HSE06 run on Hg3Se2Te (space group P-3m1), on the lattice of Pb3Se2Te finished: computed band gap = 0.0 eV